| Formula | Space group | Case | Theory | Result |
|---|---|---|---|---|
| orthorhombic Co7 Ge4 | #63 | - | a learned potential, harmonic, on a structure that the potential relaxed and DFT didn't | wavenumber of the lowest-lying q = 0 optical phonon computed with an ML potential (negative for an unstable mode) -26 cm⁻¹; ω_max(Γ) (MLIP, no LO-TO splitting) 337 cm⁻¹; lowest phonon frequency at cell-doubling wavevectors from a machine-learning potential (negative if imaginary) -34 cm⁻¹; most negative phonon frequency (MLIP, 0 if no imaginary modes) -34 cm⁻¹; highest phonon frequency from a machine-learned interatomic potential 339 cm⁻¹ |
| trigonal Ca7 Ga1 Li1 Mg15 O24 | #156 | - | a learned potential, harmonic, on a structure that the potential relaxed and DFT didn't | wavenumber of the lowest-lying q = 0 optical phonon computed with an ML potential (negative for an unstable mode) 89 cm⁻¹; ω_max(Γ) (MLIP, no LO-TO splitting) 667 cm⁻¹; lowest phonon frequency at cell-doubling wavevectors from a machine-learning potential (negative if imaginary) 55 cm⁻¹; most negative phonon frequency (MLIP, 0 if no imaginary modes) 0 cm⁻¹; highest phonon frequency from a machine-learned interatomic potential 707 cm⁻¹; ⟨ω_ph⟩ (ML potential) 364 cm⁻¹ |
| tetragonal Al1 Ga4 La2 Lu1 O12 | #142 | - | a learned potential, harmonic, on a structure that the potential relaxed and DFT didn't | wavenumber of the lowest-lying q = 0 optical phonon computed with an ML potential (negative for an unstable mode) 76 cm⁻¹; ω_max(Γ) (MLIP, no LO-TO splitting) 792 cm⁻¹; lowest phonon frequency at cell-doubling wavevectors from a machine-learning potential (negative if imaginary) 70 cm⁻¹; most negative phonon frequency (MLIP, 0 if no imaginary modes) 0 cm⁻¹; highest phonon frequency from a machine-learned interatomic potential 792 cm⁻¹; ⟨ω_ph⟩ (ML potential) 370 cm⁻¹ |
| triclinic Au1 F6 Sb1 | #2 | - | a learned potential, harmonic, on a structure that the potential relaxed and DFT didn't | wavenumber of the lowest-lying q = 0 optical phonon computed with an ML potential (negative for an unstable mode) 46 cm⁻¹; ω_max(Γ) (MLIP, no LO-TO splitting) 697 cm⁻¹; lowest phonon frequency at cell-doubling wavevectors from a machine-learning potential (negative if imaginary) 9 cm⁻¹; most negative phonon frequency (MLIP, 0 if no imaginary modes) 0 cm⁻¹; highest phonon frequency from a machine-learned interatomic potential 729 cm⁻¹; ⟨ω_ph⟩ (ML potential) 286 cm⁻¹ |
| monoclinic N4 Na1 Si6 | #9 | - | a learned potential, harmonic, on a structure that the potential relaxed and DFT didn't | wavenumber of the lowest-lying q = 0 optical phonon computed with an ML potential (negative for an unstable mode) 71 cm⁻¹; ω_max(Γ) (MLIP, no LO-TO splitting) 1264 cm⁻¹; lowest phonon frequency at cell-doubling wavevectors from a machine-learning potential (negative if imaginary) 34 cm⁻¹; most negative phonon frequency (MLIP, 0 if no imaginary modes) 0 cm⁻¹; highest phonon frequency from a machine-learned interatomic potential 1266 cm⁻¹; ⟨ω_ph⟩ (ML potential) 494 cm⁻¹ |
| trigonal As14 Cd12 Mg3 Sr6 | #147 | element: Mg | a learned potential, harmonic, on a structure that the potential relaxed and DFT didn't | wavenumber of the lowest-lying q = 0 optical phonon computed with an ML potential (negative for an unstable mode) 54 cm⁻¹; ω_max(Γ) (MLIP, no LO-TO splitting) 265 cm⁻¹; lowest phonon frequency at cell-doubling wavevectors from a machine-learning potential (negative if imaginary) 35 cm⁻¹; most negative phonon frequency (MLIP, 0 if no imaginary modes) 0 cm⁻¹; highest phonon frequency from a machine-learned interatomic potential 269 cm⁻¹; ⟨ω_ph⟩ (ML potential) 130 cm⁻¹ |
| triclinic Ba1 Li1 O3 | #2 | - | a learned potential, harmonic, on a structure that the potential relaxed and DFT didn't | wavenumber of the lowest-lying q = 0 optical phonon computed with an ML potential (negative for an unstable mode) 62 cm⁻¹; ω_max(Γ) (MLIP, no LO-TO splitting) 878 cm⁻¹; lowest phonon frequency at cell-doubling wavevectors from a machine-learning potential (negative if imaginary) 30 cm⁻¹; most negative phonon frequency (MLIP, 0 if no imaginary modes) 0 cm⁻¹; highest phonon frequency from a machine-learned interatomic potential 881 cm⁻¹; ⟨ω_ph⟩ (ML potential) 299 cm⁻¹ |
| triclinic Ag8 Al6 F32 In1 Mo1 | #2 | - | a learned potential, harmonic, on a structure that the potential relaxed and DFT didn't | wavenumber of the lowest-lying q = 0 optical phonon computed with an ML potential (negative for an unstable mode) 28 cm⁻¹; ω_max(Γ) (MLIP, no LO-TO splitting) 725 cm⁻¹; lowest phonon frequency at cell-doubling wavevectors from a machine-learning potential (negative if imaginary) 31 cm⁻¹; most negative phonon frequency (MLIP, 0 if no imaginary modes) 0 cm⁻¹; highest phonon frequency from a machine-learned interatomic potential 767 cm⁻¹; ⟨ω_ph⟩ (ML potential) 294 cm⁻¹ |
| monoclinic Ba2 H2 O4 | #12 | - | a learned potential, harmonic, on a structure that the potential relaxed and DFT didn't | wavenumber of the lowest-lying q = 0 optical phonon computed with an ML potential (negative for an unstable mode) 51 cm⁻¹; ω_max(Γ) (MLIP, no LO-TO splitting) 3682 cm⁻¹; lowest phonon frequency at cell-doubling wavevectors from a machine-learning potential (negative if imaginary) -53 cm⁻¹; most negative phonon frequency (MLIP, 0 if no imaginary modes) -53 cm⁻¹; highest phonon frequency from a machine-learned interatomic potential 3693 cm⁻¹ |